{"formula": "trigonal ScMn3Ni8", "sg": "P3m1", "xc": "DFT (r2SCAN)", "resistivity times mean free path along worst axis [×10⁻¹⁶ Ω m²]": 16.7, "spin polarisation of current [%]": 66}
{"formula": "monoclinic Y4CuGa", "sg": "C2/c", "xc": "DFT (r2SCAN)", "resistivity times mean free path along worst axis [×10⁻¹⁶ Ω m²]": 58.5, "spin polarisation of current [%]": 1}
{"formula": "CoPt2Te6", "sg": "P-31m", "xc": "r²SCAN+rVV10", "resistivity times mean free path along worst axis [×10⁻¹⁶ Ω m²]": 45.4}
{"formula": "monoclinic CuAg4", "sg": "C2/m", "xc": "DFT (r2SCAN)", "resistivity times mean free path along worst axis [×10⁻¹⁶ Ω m²]": 9.95}
{"formula": "hexagonal La3NiAl3Sn2", "sg": "P-62m", "xc": "DFT (r2SCAN)", "resistivity times mean free path along worst axis [×10⁻¹⁶ Ω m²]": 27.7}
{"formula": "monoclinic Ta3NbC", "sg": "C2/m", "xc": "DFT (r2SCAN)", "resistivity times mean free path along worst axis [×10⁻¹⁶ Ω m²]": 25.9}
{"formula": "Y4Pd", "sg": "I-42d", "xc": "DFT (r2SCAN)", "resistivity times mean free path along worst axis [×10⁻¹⁶ Ω m²]": 71.0, "spin polarisation of current [%]": 52}
{"formula": "CaMgAgGe2", "sg": "I-4m2", "xc": "DFT (r2SCAN)", "resistivity times mean free path along worst axis [×10⁻¹⁶ Ω m²]": 26.4}
{"formula": "CaMg3Cu", "sg": "Cmmm", "xc": "DFT (r2SCAN)", "resistivity times mean free path along worst axis [×10⁻¹⁶ Ω m²]": 18.3}
{"formula": "Y5Ir2Sb", "sg": "I4/mcm", "xc": "DFT (r2SCAN)", "resistivity times mean free path along worst axis [×10⁻¹⁶ Ω m²]": 26.1}
{"formula": "orthorhombic Sc3TiSb4", "sg": "Cmmm", "xc": "DFT (r2SCAN)", "resistivity times mean free path along worst axis [×10⁻¹⁶ Ω m²]": 70.7}
{"formula": "tetragonal Nb2VIr", "sg": "P42/mmc", "xc": "DFT (r2SCAN)", "resistivity times mean free path along worst axis [×10⁻¹⁶ Ω m²]": 21.1}
{"formula": "6H-BaCrO3", "xc": "r²SCAN+U", "resistivity times mean free path along worst axis [×10⁻¹⁶ Ω m²]": 212, "spin polarisation of current [%]": 100}
{"formula": "monoclinic Ti2Ta4C3S3", "sg": "C2/c", "xc": "DFT (r2SCAN)", "resistivity times mean free path along worst axis [×10⁻¹⁶ Ω m²]": 29.9}
{"formula": "tetragonal Sc3AuO", "sg": "I4/mcm", "xc": "DFT (r2SCAN)", "resistivity times mean free path along worst axis [×10⁻¹⁶ Ω m²]": 41.7}
{"formula": "tetragonal NbPt12Zn3", "sg": "P4/mmm", "xc": "DFT (r2SCAN)", "resistivity times mean free path along worst axis [×10⁻¹⁶ Ω m²]": 19.0}
{"formula": "tetragonal ZrNi4As2", "sg": "P42/mnm", "xc": "DFT (r2SCAN)", "resistivity times mean free path along worst axis [×10⁻¹⁶ Ω m²]": 17.0, "spin polarisation of current [%]": 14}
{"formula": "Y4Nb2Zn3C3", "sg": "C2/c", "xc": "DFT (r2SCAN)", "resistivity times mean free path along worst axis [×10⁻¹⁶ Ω m²]": 50.7}
{"formula": "ScMo", "sg": "P4/nmm", "xc": "DFT (r2SCAN)", "resistivity times mean free path along worst axis [×10⁻¹⁶ Ω m²]": 25.9}
{"formula": "rhombohedral La3Rh8Sn", "sg": "R3m", "xc": "DFT (r2SCAN)", "resistivity times mean free path along worst axis [×10⁻¹⁶ Ω m²]": 22.2}
{"formula": "orthorhombic YHf2Sn", "sg": "Cmcm", "xc": "DFT (r2SCAN)", "resistivity times mean free path along worst axis [×10⁻¹⁶ Ω m²]": 105, "spin polarisation of current [%]": 4}
{"formula": "orthorhombic CaMgPtSn", "sg": "Amm2", "xc": "DFT (r2SCAN)", "resistivity times mean free path along worst axis [×10⁻¹⁶ Ω m²]": 35.6}
{"formula": "La3Mg2Ag3", "sg": "P63/mcm", "xc": "DFT (r2SCAN)", "resistivity times mean free path along worst axis [×10⁻¹⁶ Ω m²]": 30.3}
{"formula": "orthorhombic Ca2Ag3Al5", "sg": "Ibam", "xc": "DFT (r2SCAN)", "resistivity times mean free path along worst axis [×10⁻¹⁶ Ω m²]": 16.7}